wurtzite AlN, nearest-neighbor S_N–Ca_Al pair, most stable geometry for each charge state; r²SCAN (remark: not checked against measurements); relaxation volume in charge state +1 with the Fermi level at the valence band maximum 23.8 Å3; relaxation volume ΔV_rel of the +1 charge state, Fermi energy at the conduction band edge 30.6 Å3; change in formation energy per unit tensile biaxial strain in the (001) plane for charge state +1 with the Fermi level at the valence band maximum -444 meV/%; strain derivative of the defect formation energy for uniaxial stress along [100] (tensile strain positive), charge state +1, EF at the VBM, minimum over defect orientations -163 meV/%; max. dE_f/dε over orientations (uniaxial stress ∥ [100], tensile ε > 0, q = +1, EF = E_VBM) -150 meV/%
cassiterite (SnO2), Br_i, ground-state configuration along the migration path; r²SCAN (remark: a rival form or path lies close; not checked against measurements); relaxation volume in charge state +1 with the Fermi level at the valence band maximum 21.4 Å3; relaxation volume ΔV_rel of the +1 charge state, Fermi energy at the conduction band edge 30.0 Å3
monoclinic ZrO2 (space group P21/c), Ta on Zr's site next to Y on Zr's site, in its lowest form at each charge; DD-r2SCAN (remark: not checked against measurements); Ω_rel at q = 0 2.1 Å3; slope of the defect formation energy versus biaxial strain in the (001) plane (tensile positive) for charge state 0 -30 meV/%; slope of defect formation energy vs. axial tensile strain, uniaxial stress in the [100] direction, q = 0 -13 meV/%
monoclinic HfO2 (space group P21/c), In on Hf's site next to a vacancy of O, in its lowest form at each charge; r²SCAN (remark: not checked against measurements); relaxation volume in charge state +1 with the Fermi level at the valence band maximum 1.6 Å3; relaxation volume ΔV_rel of the +1 charge state, Fermi energy at the conduction band edge 2.5 Å3; change in formation energy per unit tensile biaxial strain in the (001) plane for charge state +1 with the Fermi level at the valence band maximum -4 meV/%; strain sensitivity of the charged-state formation energy at the VBM, q = +1, uniaxial tensile stress along [100], signed per unit tensile strain 8 meV/%